Calculated properties

Crystal	Symmetry	Method	Density of states within about 0.2 eV of the Fermi level [states/eV per atom]
ZrMoTe4	Cm	v2-sregTM	0.595